HISS run on NiHfAs2 (space group P4/nmm), (100) surface, 5.7 Å film finished: D(E) averaged from about 0.2 eV below to about 0.2 eV above EF = 0.316 states/eV per atom